rev-vdW-DF2//r²SCAN+rVV10 run on SiO2(101) (α-cristobalite, 4.9 single silanols/nm²), reaction O-AlEt2* + N2O → O-AlEt(OEt)* + N2 (oxidant's insertion; following O-H* + AlEt3 → O-AlEt2* + C2H6; the grafted Al is bonded to one O and one OH of the surface), 1.63 nm² cell (remark: not checked against measurements) finished: Ea (from the adsorbed state) = 1.33 eV, saddle-point energy relative to the reactant asymptote = 1.10 eV, activation barrier for the reverse reaction, starting from the adsorbed products = 4.91 eV, effective barrier with desorption included (largest climb from any state to a later one along the reaction path) = 1.33 eV